Q: What does PBEsol give for centrosymmetric orthorhombic (Pbcn) ZrO2 with Ba dopants on 6.25% and Ta dopants on 12.5% of the metal sites (stress-free, one quasi-random Zr26Ta4Ba2O64 cell) (remark: not checked against measurements)?
A: The energy relative to the polar Pca21 phase is 17.7 meV per formula unit.

Q: What does LDA give for Eu-doped tetragonal (P42/nmc) Hf0.5Zr0.5O2 with Eu on 6.25% of cation sites and compensating vacancies on 1.56% of O sites (stress-free, one quasi-random Hf15Zr15Eu2O63 cell) (remark: the same calculation in r2SCAN+rVV10 missed its lab check)?
A: The energy relative to the polar Pca21 phase is 3.8 meV per formula unit.

Q: What does r²SCAN give for tetragonal (P42/nmc) HfO2 with Tb on 12.5% of the cation sites and compensating vacancies on 3.12% of the O sites (stress-free, one quasi-random Hf28Tb4O62 cell) (remark: the same calculation in r2SCAN+rVV10 missed its lab check; the tetragonal cell is distorted, and is tetragonal only on average)?
A: The energy relative to the polar Pca21 phase is -8.7 meV per formula unit.

Task: estimate the HSE06 on r2SCAN+rVV10 geometries result for HfO2 in the tetragonal P42/nmc phase with Se at an anion-site fraction of 3.12% (stress-free, Hf32O62Se2 cell) (remark: the same calculation in r2SCAN+rVV10 missed its lab check; the tetragonal cell is distorted, and is tetragonal only on average).
Answer: energy relative to the polar Pca21 phase 32.6 meV per formula unit

Q: What does LDA give for Ba-doped m-Hf0.75Zr0.25O2 (P21/c), 3.12 cat% Ba, with 1.56% compensating O vacancies (stress-free, one quasi-random Hf23Zr8BaO63 cell) (remark: not checked against measurements)?
A: The energy relative to the polar Pca21 phase is -30.0 meV per formula unit.

Q: What does r2SCAN+rVV10 give for co-substituted antipolar Pbca-ZrO2 with V at a cation fraction of 12.5% and N at an anion fraction of 6.25% (stress-free, one quasi-random Zr28V4O60N4 cell) (remark: not checked against measurements; the polar phase is strongly distorted; a more distorted form of the stress-free polar phase is lower)?
A: The energy relative to the polar Pca21 phase is 26.2 meV per formula unit.

Q: What does HSE06 on r2SCAN+rVV10 geometries give for centrosymmetric orthorhombic (Pbcn) Hf0.5Zr0.5O2 with Sr dopants on 3.12% and Ta dopants on 6.25% of the metal sites (stress-free, one quasi-random Zr15Hf14Ta2SrO64 cell) (remark: not checked against measurements)?
A: The energy relative to the polar Pca21 phase is 16.1 meV per formula unit.

Task: estimate the r2SCAN+rVV10 result for P21/c ZrO2 with Se substituting for 1.56% of the anions (stress-free, Zr32O63Se cell) (remark: not checked against measurements).
Answer: energy relative to the polar Pca21 phase -41.7 meV per formula unit

Q: What does PBEsol give for (Sc, V)-codoped t-ZrO2 (P42/nmc) with dopants on 3.12% and 3.12% of cation sites, respectively (stress-free, one quasi-random Zr30ScVO64 cell) (remark: the same calculation in r2SCAN+rVV10 missed its lab check)?
A: The energy relative to the polar Pca21 phase is 3.2 meV per formula unit.

Task: estimate the r2SCAN+rVV10 result for tetragonal (P42/nmc) ZrO2 with Se on 6.25% of the anion sites (stress-free, Zr32O60Se4 cell) (remark: this method missed its lab check; the tetragonal cell is distorted, and is tetragonal only on average).
Answer: energy relative to the polar Pca21 phase 50.9 meV per formula unit

Task: estimate the r2SCAN+rVV10 result for Eu:HfO2 in the antipolar Pbca phase, 12.5 cation% Eu, with compensating V_O on 3.12% of O sites (stress-free, one quasi-random Hf28Eu4O62 cell) (remark: not checked against measurements).
Answer: energy relative to the polar Pca21 phase -3.8 meV per formula unit